First-principles data

[r²SCAN + T-matrix and Boltzmann transport] w-AlN, Cd replacing Al, charge -1, no free-carrier scattering, 1e20 defects/cm³ (remark: this method missed its lab check on dopants that give free carriers; the defect's scattering is probably a little low): mean phonon-defect scattering rate at 2 THz (force-constant perturbation only) = 0.20 ns⁻¹, mean phonon-defect scattering rate at 3 THz (force-constant perturbation only) = 1.2 ns⁻¹, mean phonon-defect scattering rate at 4 THz (force-constant perturbation only) = 5.7 ns⁻¹, mean phonon-defect scattering rate at 6 THz (force-constant perturbation only) = 160 ns⁻¹, mean phonon-defect scattering rate at 8 THz (force-constant perturbation only) = 85 ns⁻¹, mean phonon-defect scattering rate at 12 THz (force-constant perturbation only) = 63 ns⁻¹
[harmonic transition-state theory on rev-vdW-DF2] H-transfer step from adsorbed Mo(C2H5)Cl3 to the Mo(110) surface, Mo(C2H5)Cl3* → Mo(C2H4)Cl3* + H* (remark: this method missed its lab check on barriers; a bond is so stretched that an adsorbate may be little more than its pieces): log10 k_fwd (s⁻¹) at 200 °C = 8.2, log10 k_fwd (s⁻¹) at 300 °C = 9.1, log10 k_fwd (s⁻¹) at 400 °C = 9.6
[r²SCAN+rVV10] amorphous Si3N4 with 4.3×10¹⁴ cm⁻² NH2 and 4.3×10¹⁴ cm⁻² NH, reaction Mo(CO)6 → Mo(CO)5* + CO at a full inhibitor layer of hexafluoroacetylacetone (enol) (bound by Hhfac + NH2* → C5HO2F6* + NH3; 1.7 per nm²), less one molecule per cell,, 1.16 nm² cell (remark: not checked against measurements; its edge-sharing tetrahedra may be unusually reactive; one patch of a glass that a learned potential made; the slab has a lower form): ΔETS (vs. separated reactants) = 0.87 eV, activation energy from the adsorbed state = 1.59 eV, ΔE‡ shift of the TS level by the inhibitor (inhibited − uninhibited, best site on each) = 0.33 eV, final-state energy with products adsorbed, relative to reactants at infinite separation = 0.22 eV, ΔE, separated reactants → separated products = 0.37 eV
[scalar-relativistic ωB97M-V] neutral Ge atom interacting with a neutral Y atom in vacuum, lowest electronic state found, head-on collision, by centre-of-mass energy (remark: not checked against measurements): distance of closest approach at 1000 eV = 0.614 Å, distance of closest approach at 3000 eV = 0.4327 Å
[r2SCAN] amorphous InGaZnO4 of low density (5.24 g/cm³), O atom (bonded to 1 Ga and 2 Zn; 3.16 Å from the defect) at interstitial H (charge -1; as H on metal; nearest metals In at 1.9 Å, In at 2.1 Å, Ga at 3.1 Å, Ga at 3.1 Å and Zn at 3.4 Å) (remark: not checked against measurements; a learned potential made the glass; usually not the lowest form at this charge; without the cell's charged background, about 0.2 eV higher per unit of positive charge; with the core hole its sign may differ): initial-state O 1s core-level shift (CLS) from the mean O binding energy in the defect-free film = -0.20 eV, initial-state O 1s core-level shift (CLS) from the same atom's binding energy in the pristine structure = -0.05 eV
[r²SCAN+rVV10 with HSE06 band edges] 3R-MoS2, Ge replacing S, on the 3a site with 3 Mo neighbours at a mean 2.40 Å, in the growth that favours it most, with chemical potentials relative to the elements of -0.18 eV for Ge and -1.4 eV for S (remark: not converged with the cell's size; not checked against measurements): defect formation energy of the 0 charge state for EF at the valence band edge = 2.16 eV
[LC-ωPBE-D3(BJ)/SMD//B3LYP-D4] Si–N bond cleavage in Si(NH2)2(OH)-NHSiH3 (silicon nitride cluster model) via acid hydrolysis with aqueous H3O⁺, 3 further explicit waters, etchant at 1 mol/L, associative path (remark: this method missed its lab check): ΔG(INT3, adduct) vs. separated reactants at 25 °C = -29.3 kJ/mol, Gibbs energy ΔG of the 2-fold H-transfer transition state TS4 referenced to the separate reactants at 25 °C = -15.9 kJ/mol, ΔG_IM4 relative to the sum of the isolated reactants (adduct, T = 25 °C) = -77.1 kJ/mol, free-energy difference at 25 °C (fifth transition state, with Si–N cleavage, minus separated reactants) = -50.4 kJ/mol, ΔG of the product complex vs. separated reactants (25 °C) = -103.3 kJ/mol
[transition-state theory on HSE06-D3(BJ)//r²SCAN+rVV10 with a ωB97M-V cluster correction] F-covered SiO2(0001) (α-quartz, 9.7 F/nm²), etch step (*O)2SiF2 + CF4(g) → (*O)SiF3 + *OCF3 (CF4 breaking the Si-O back bond), 1.44 nm² cell (remark: r2SCAN+rVV10 missed its lab check on barriers): log10 reaction rate (s⁻¹ per free site, from gas, 1 Torr, 25 °C) = -66.6, log10 reaction rate (s⁻¹ per free site, from gas, 1 Torr, 250 °C) = -37.6, log10 reaction rate (s⁻¹ per free site, from gas, 1 Torr, 600 °C) = -21.9, decadic logarithm of the barrier-crossing rate constant in s⁻¹ from the adsorbed state at 25 °C = -58.4
[PBE0-D3(BJ)//ωB97X-D3(BJ)] the gas-phase dissociative electron attachment e⁻ + Mo(MeCp)(CO)2 → Mo(CO)2⁻ + MeCp (remark: not checked against measurements): thermochemical threshold Eth(0 K) = 3.00 eV
[r²SCAN+rVV10] Si2N2O in the amorphous state, reaction Si-N + NH3 → Si-NH2 + H-N of one molecule with one Si-N bond, at one 1.87 Å bond picked for a low product, with the attacked Si bonded to 1 O and 3 N, and the leaving N to 3 Si at angles of 89° and 153° to the bond, in the product (remark: a learned potential made the glass): Si···N separation of the attacked centre and the leaving atom = 3.12 Å, Si···N separation of the attacked centre and the guest molecule's N = 1.70 Å, distance between the attacking molecule's nitrogen and the transferring hydrogen = 3.43 Å, distance between the leaving-group nitrogen and the transferring hydrogen = 1.02 Å
[PBE0-D3(BJ)/SMD//B3LYP-D4] the aqueous cleavage of the Si-Si bond of Si(SiH3)(OH)2-SiH3 (a cluster model of silicon) by HO2⁻ (keeping its O-O bond), 3 further explicit waters, etchant at 1 mol/L, associative path (remark: this method missed its lab check; the change with temperature is unreliable): log10 of the pseudo-first-order Eyring rate constant per bond in s⁻¹ at 80 °C and 1 mol/L etchant = 7.0
[LDA on r²SCAN+rVV10 geometries] tetragonal P4mm BaTiO3(001) ferroelectric capacitor with Ag(001) electrodes under short-circuit boundary conditions, 17 cation planes thick, ending in BaO, fcc Ag strained to fit the film, abrupt single-domain model (remark: not checked against measurements; sensitive to the k-mesh): out-of-plane electric field in the film (negative when opposite to the polarization) = -2.3 MV/cm
[LAK on r²SCAN geometries] amorphous In-Ga-Zn oxide (In:Ga:Zn = 2:3:1), Ga atom (bonded to 4 O at 1.83 to 1.87 Å), defect-free, quenched sample 2 (remark: such values missed their lab check; a learned potential made the glass): quadrupole interaction constant C_Q of the ⁷¹Ga nucleus = 8.1 MHz
[HSE06 on r²SCAN geometries] (2×1)-reconstructed Si0.5Ge0.5(100) surface with every dimer atom capped by a single Cl, recoil ejection of Cl from the surface, kick 50° from the outward normal at a random open azimuth to the Cl atom, which has 1 Cl-Ge bond to the surface and is outermost, 1.22 nm² cell at 0 K (remark: not checked against measurements): unrelaxed removal energy of neutral Cl (all atoms fixed) = 3.54 eV
[optB88-vdW//r²SCAN+rVV10] clean Cu(111), reaction AlMe2(OiPr) → C5H12AlO* + H* (by C-H scission; AlMe2(OiPr) = isopropoxodimethylaluminium) at a full inhibitor layer of acetic acid (bound by AcOH → C2H3O2* + ½ H2; 6.7 per nm²), less one molecule per cell,, 1.48 nm² cell (remark: not checked against measurements; the inhibitors move aside, over an unknown barrier): ΔETS (vs. separated reactants) = 0.45 eV, activation energy from the adsorbed state = 1.67 eV, ΔE‡ shift of the TS level by the inhibitor (inhibited − uninhibited, best site on each) = 0.88 eV, final-state energy with products adsorbed, relative to reactants at infinite separation = -0.70 eV
[LAK with a full core hole on r²SCAN geometries] non-crystalline In–Ga–Zn oxide with [In]:[Ga]:[Zn] = 4:2:3, O atom (neighbours Ga at 1.80 Å (which has 4 O), Ga at 1.83 Å (4 O), In at 2.17 Å (6 O)), defect-free, quenched sample 2, 1 eV broadening, energy scale calibrated to ZnO's measured peak (remark: such values missed their lab check; a learned potential made the glass): O K-edge XANES onset energy at σ = 0.25 Mb = 532.76 eV, normalized first moment of the O K-edge XAS spectrum over 528–548 eV = 538.86 eV, E_peak (O K-edge XAS, peak 1 of 3) = 534.7 eV, energy of the 2nd of 3 peaks in the O K-edge XANES = 538.4 eV, energy position of peak 3 of 3 in the O K-edge absorption spectrum = 546.8 eV
[PBE0-D3(BJ)] gas-phase reaction HfCp(OtBu)3 → HfCp(OH)(OtBu)2 + Me2C=CH2 (remark: not checked against measurements): one-step enthalpy of the transition state relative to the reactants at 298 K = 242.2 kJ/mol, single-step entropy of the transition state relative to the reactants at 298 K and 1 bar = -15 J/(mol K)
[r2SCAN] Ti at the coincidence interface of Cu(111) with β-Si3N4(0001), one solute atom per 0.50 nm², matched at 9:1 surface cells, rotated by 0°, Si3N4 strained by -0.3% and -0.3% (remark: not checked against measurements; an idealized interface, with no sites tried inside the Si3N4; the conductor would break within itself first; the fracture surfaces are metastable; includes a transfer of charge that parted faces wouldn't have): free-surface segregation energy, solute on the Si3N4 fracture surface, referenced to a substitutional site in bulk copper (negative if bound) = -1.64 eV
[transition-state theory on r²SCAN+rVV10] amorphous Ta2O5 surface with an OH density of 4.7 nm⁻², reaction O-H* + Ru(EtCp)2 → O-Ru(EtCp)* + EtCpH (Ru(EtCp)2 = bis(ethylcyclopentadienyl)ruthenium) at a full inhibitor layer of bis(dimethylamino)dimethylsilane (bound by SiMe2(NMe2)2 + H* → SiC4H12N* + C2H7N; 3.1 per nm²), less one molecule per cell,, 1.27 nm² cell, gas at 10 Pa (remark: not checked against measurements; one patch of a glass that a learned potential made; the slab has a lower form; with estimated vibrations): −kB d ln k_des/d(1/T) of the gaseous product at 250 °C = 1.24 eV, log₁₀ of the Arrhenius prefactor for desorption of the gaseous reaction product, in s⁻¹, at 250 °C = 19.6, 250 °C desorption rate constant of the gaseous product, as log10(k/s⁻¹) = 7.7
[PBEsol] non-polar orthorhombic (Pbcn) HfO2 with N on 3.12% of the anion sites and compensating vacancies on 1.56% of the O sites, stress-free, Hf32O61N2 cell (remark: not checked against measurements): energy above the polar orthorhombic phase (Pca2_1) = 90.6 meV per formula unit
[LDA] rutile-phase TiO2 containing 1 Be in place of Ti and 1 vacant O site per 8 formula units, lowest arrangement found, stress-free, space group P1, the ideal rutile cell's axes a ≤ b, single domain at 0 K and fixed strain (remark: the same calculation in r2SCAN+rVV10 missed its lab check; the cell is polar, so this may be a frozen ferroelectric's response; undoped rutile TiO2 comes out much too soft): smallest principal value of the zero-frequency dielectric tensor = 38.5, intermediate principal value of the static permittivity tensor = 48.9, maximum static dielectric eigenvalue ε_max = 53.9
[r²SCAN+rVV10] sphalerite-type AlN with Ca and Zr occupying 4.17% and 4.17% of the cation sublattice, respectively, stress-free, one quasi-random Al44Ca2Zr2N48 cell: effective coordination number of N = 3.9, mean bond length around N = 1.905 Å
[PBEsol on r²SCAN+rVV10 geometries] substrate-free Hf0.5Zr0.5O2 film with a thickness of 4 cation layers, cut parallel to the (011) plane of the polar Pca21 crystal, polar axis c, Hf and Zr in alternate planes, with 1 × (OH⁻ added on the positive face and H⁺ added on the negative face) per 37 Å² cell (remark: not checked against measurements): E_surf (mean of both faces, relative to the crystal and free H2O at 0 K) = 0.99 J/m², E_rel w.r.t. monoclinic P21/c bulk and H2O(g) at 0 K = 636.5 meV per cation, E(parent bulk) − E(monoclinic P21/c bulk) = 55.2 meV per cation, reaction energy relative to the bare film per pair of charges added to the surfaces, with uptake of H2O (negative if favorable) = -3.162 eV
[PBEsol on r²SCAN geometries] an extra Cu atom in porous organosilicate glass (SiCOH) with two methyl groups to three Si, charge 0, mean over cells' lowest sites (remark: not checked against measurements; the glass is a bond-switching model): formation energy in the Cu-rich limit (bulk Cu reference) = 3.67 eV, solution energy relative to a free Cu atom = -0.41 eV